First-principles data

compound  theory  remark  result
the reaction CCCCC* → CCC* + C2* on Si-terminated PtSi(011) (axes b < a < c)  optB88-vdW//rev-vdW-DF2  the same calculation in rev-vdW-DF2 missed its lab check; a much lower path may exist  forward activation barrier from the adsorbed reactant 2.57 eV
decomposition of surface-bound BF3 to surface-bound BF2 and fluorine adatom on Rh(211)  optB88-vdW//rev-vdW-DF2  the same calculation in rev-vdW-DF2 missed its lab check  forward activation barrier from the adsorbed reactant 0.67 eV; transition-state energy relative to the gas-phase reactant 0.34 eV
decomposition of surface-bound CCHCHCCCH2CC to surface-bound CCHCHCCCHCC and hydrogen adatom on Ir(211)  rev-vdW-DF2  this method missed its lab check  forward activation barrier from the adsorbed reactant 1.06 eV
dissociation of CH2CC* into CH2C* and C* on Mo/N-terminated β-Mo2N(001)  optB88-vdW//rev-vdW-DF2  the same calculation in rev-vdW-DF2 missed its lab check; the program warned about an electronic state  forward activation barrier from the adsorbed reactant 1.69 eV